First-principles data

According to r2SCAN+rVV10, the etch step *RuOCl2 + *Cl → RuOCl3(g) (the Ru is an adatom, and takes Cl from the terrace) on Ru(0001) with 6.0×10¹⁴ Cl/cm² on its terrace (lateral cell area of 1.01 nm²) (remark: not checked against measurements; the open-shell product is less sure) has a reaction energy (to the separated products) of 4.49 eV, a desorption energy of the gaseous product of 4.33 eV and a desorption energy of the gaseous product (from its lowest adsorbed form found) of 4.86 eV.